Simulation summary

- Sc2Zr2O7 [C2/m, #12]: r²SCAN with spin–orbit coupling r2SCAN band gap with spin-orbit coupling 4.87 eV